LDA predicts that a neutral missing Mo atom (V_Mo) (next to 1 Ge and 9 Si) in Mo3GeSi5 (Fmm2) (27-atom supercell) (remark: doubtful: the average over energy may be far from the value at the Fermi level itself, and can even change the other way) has a N(E) within ~0.4 eV of EF of 0.158 states/eV per atom.

PBEsol predicts that Li9Bi2Sb (Immm) has a mean atomic volume of 17.9 Å3/atom.

MACE-MPA-0 (machine-learned potential) predicts that Ir substituting for Nb in sulvanite Cu3NbS4 (P-43m) (1 in 4) has a substitutional energy of 3.95 eV.

PBE+D3 gives B on the Si site (B_Si) in low cristobalite (SiO2) (dopant: B, 12.5%) a cell spin magnetic moment of 1 Bohr magnetons and a largest on-site spin moment of 0.140 Bohr magnetons.

PBE0@PBE gives a freestanding sheet of NaGeI3 (P21/m) (2-layer) a calculated energy band gap of 4.12 eV.

PBE predicts that RhCo (R-3m) has a N(E) within ~0.2 eV of EF of 1.494 states/eV per atom, an average Fermi velocity of 3.481 10⁵ m/s, a spin polarisation in the vicinity of the Fermi level of -31.13 % and a largest on-site spin moment of 1.864 Bohr magnetons.

PBE predicts that the rocksalt ZrN(001) surface (film thickness 13.8 Å) has a surface energy of 1.37 J/m2.

LDA gives a freestanding sheet of ordered Hf0.5Ti0.5S2 (P2/m) (1-layer slab) (remark: doubtful: it includes the strain energy of another functional's geometry) a heat of formation of -1.50 eV/atom.

PBEsol gives the tetragonal WSi2(110) surface (I4/mmm) (film thickness 11.4 Å) a vacuum work function of 4.39 eV. Experimentally, WSi2 (I4/mmm) has a work function of 4.7 eV (approximate mid-value of reported values).

MACE-MPA-0 (machine-learned potential) predicts that hcp Al has a maximum phonon frequency at Γ (simulation cell) of 251.9 cm⁻¹.

WC gives PtAu (P-6m2) (remark: doubtful) a N(E) within ~0.2 eV of EF of 0.503 states/eV per atom.

GLLB-SC predicts that a freestanding sheet of ordered GeS0.5Se0.25Te0.25 (Pm) (1-layer slab) (remark: doubtful) has a CBM effective mass of 0.21 m_e.

LDA predicts that the rutile GeO2(101) surface (P42/mnm) (film thickness 4.8 Å) has an electron affinity (EA) of 4.97 eV.

non-SCC DFTB+LJ (tight binding) predicts that 4H diamond (C) has a calculated energy band gap of 7.48 eV. In the lab, C (diamond, Fd-3m) shows a band gap of 5.45 eV.

HSEsol predicts that Cd on the Ga site (Cd_Ga) (site 3 of 6) in a sheet of Ga6SeS5 (1 of 18 replaced) (remark: doubtful) has a cell spin magnetic moment of 1 Bohr magnetons.

WC gives a sheet of ScGe2SbSe5 (remark: doubtful) a VBM depth below vacuum of 4.80 eV.

PBEsol gives Li3AgAuF5 (Imm2) (remark: doubtful) a N(E) within ~0.4 eV of EF of 0.190 states/eV per atom.

revPBE predicts that the AuSn2(111) surface (Fm-3m) (film thickness 15.4 Å) has a calculated energy band gap of 0.00 eV. Experimentally, bulk AuSn2 (Pbca) has a band gap of 0 eV (a metal, no gap).

PBEsol gives S on the N site (S_N) (3-fold site) in MgSiN2 (P3m1) (1 of 18 replaced) (remark: doubtful) a cell spin magnetic moment of 0.334 Bohr magnetons and a largest on-site spin moment of 0.011 Bohr magnetons.

PET-OMat-S (machine-learned potential) gives a neutral H interstitial in La2TiBiO6 (R3) (30-atom cell, from the pure elements) a ΔEf of -0.14 eV.

r2SCAN+rVV10 predicts that ZrGeO4 (I-4m2) has a calculated energy band gap of 3.32 eV.

PBE gives a neutral missing B atom (V_B) in BN (I-4m2) ((001) biaxial strain ε = -2%, 32-atom cell, N-rich limit) a ΔEf of 5.39 eV.

PBEsol predicts that Na2SbPN4 (I-4) has a bulk modulus B of 92 GPa.

PBE gives a neutral missing Sn atom (V_Sn) in Ag3Co3Sn2 (R-3m) (32-atom supercell) a mean outward relaxation of the nearest neighbours around the defect of -0.029 Å and a maximum displacement of a host atom from its unrelaxed position of 0.500 Å.

PBE predicts that Zn substituting for In in AlIn (R-3m) (1 in 16) has a lattice parameter along the a axis of 3.180 Å and an average distance from the dopant site to its 12 nearest neighbors of 3.038 Å.

PBEsol gives ordered MgSn0.5Ge2.5O4 (Pm) a CBM effective mass of 0.48 m_e.

PBEsol predicts that wurtzite ZnS has a lattice parameter along the a axis of 3.778 Å, a cell parameter along the c axis of 6.202 Å, a theoretical density of 4.221 g cm⁻³, an average nearest-neighbor distance ⟨dNN⟩ of 2.317 Å and a minimum distance between any two atoms of 2.317 Å. In experiments on it, a = 3.82, c = 6.238 Å (wurtzite) and the density is 4.09 g/cm³ (wurtzite 2H, X-ray density).

PBE+D3(BJ) predicts that a freestanding sheet of BiScSe2Te (R3m) (3-layer) has an average nearest-neighbor distance ⟨dNN⟩ of 2.832 Å, a height difference Δz between the highest and lowest atoms of 26.27 Å and an average interlayer spacing of 9.702 Å.

PBEsol predicts that the GaAl2P3(11-20) surface (P3m1) (film thickness 7.7 Å) has a calculated energy band gap of 1.24 eV.

revPBE predicts that Mg on the Sc site (Mg_Sc) in ordered Sc0.25Ga0.25Al0.5N (Pm) (1-in-4 substitution, +3% biaxial epitaxial strain on (010), i.e. {11-20} referred to the hexagonal parent cell) has a cell spin magnetic moment of 0.993 Bohr magnetons and a largest on-site spin moment of 0.232 Bohr magnetons.

r2SCAN gives MgMn6Sn3Ge3 (P-6m2) (remark: doubtful) a mixing energy relative to MgMn6Sn6 and MgMn6Ge6 in the P6/mmm structure of 60.88 meV/atom.

PET-OMat-S (machine-learned potential) gives the CaMgSi(001) surface (Pnma) (film thickness 4.1 Å) a surface energy of 0.70 J/m2.